Simulation summary

Mg2ScSbO6 in R3, No. 146, neutral missing Sc atom, 40-site supercell by TASK => net spin magnetic moment per cell 3 μB, maximum atom-resolved spin moment 0.635 μB
Cd3Hg2Se5 in R3m, No. 160, Cu replacing Cd (site 3 of 3), 8.33% Cu doping by PBEsol (remark: doubtful: the moment doesn't fit the electron count, so bands are partly filled on this k-mesh) => net spin magnetic moment per cell 0.549 μB, maximum atom-resolved spin moment 0.115 μB
Sn2TiO4 in P42/mbc, No. 135, Pd replacing Sn, site fraction 1/8 by BLYP => net spin magnetic moment per cell 0.000 μB, maximum atom-resolved spin moment 0.000 μB
Sr2CuO2At in R-3m, No. 166, Ni replacing Cu, site fraction 1/4 by PBEsol+U+SOC => net spin magnetic moment per cell 0.976 μB, maximum atom-resolved spin moment 0.967 μB, maximum absolute m_orb over all atomic sites 0.877 μB